Simulation summary

## zincblende indium(III) antimonide (F-43m, no. 216), Al_i
DD-RSH-CAM + a hydrogenic model with r²SCAN's band mass results
remark: an unsure finite-size correction; a lower state may be missing; spin-orbit coupling matters here, and is left out; this method missed its lab check
(+1/0) CTL above the VBM: 0.44 eV
(+1/0) CTL below the CBM: 0.00 eV